Calculated properties

InAl₅P₆ (space group No. 156), neutral P monovacancy (V_P) (site 5 of 6), 48-atom cell; DFT (r2SCAN); mean radial shift ⟨Δr⟩ of the defect's first neighbours (negative if inward) -0.131 Å; largest atomic shift in the host crystal 0.370 Å
Ti₄Al₂CN(101̄0) slab (space group No. 164), 13.0 Å film; DFT-PBEsol; mean density of states in a window of roughly ±0.2 eV centred on E_F 0.644 states/eV per atom
SiO2 (space group C2), neutral O vacancy (site 2 of 5), 36-atom cell; HSE06@PBE; calculated largest energy gap near the Fermi level 6.077 eV; calculated E_LUMO − E_HOMO 6.077 eV [expt.: undoped SiO2 (phase not stated): band gap 9.0 eV (300 K)]
WMoSe3Te (space group P3m1), V substituting for Mo, 1 in 4; PBE+D3(BJ); a 3.344 Å; unit-cell edge length c 12.81 Å; mean dopant-site bond length (CN = 6) 2.489 Å; relative change in volume per atom -0.780 %
Sc₂InGaAl₂N₆ (space group No. 5); DFT-PBEsol (remark: doubtful: it includes the strain energy of another functional's geometry); alloy formation enthalpy from the Imm2 parent compounds ScInAlN₃ and ScGaAlN₃ 8.238 meV atom⁻¹
hcp Sr (space group P63/mmc), (10-10) surface, 3.6 Å film; DFT-PBE; mean density of states in a window of roughly ±0.2 eV centred on E_F 1.604 states/eV per atom
InGa₂Al₃As₂P₄ (space group No. 1), neutral In-on-Al antisite (In_Al) (site 3 of 3), 36-atom cell, from the pure elements; WC (remark: doubtful: it includes the strain energy of another functional's geometry); formation energy E_f 0.78 eV
MnTiS₂Br₂ (space group No. 25), two-dimensional (2D) nanosheet, 2 layers; rev-vdW-DF2 (remark: doubtful); workfunction 5.96 eV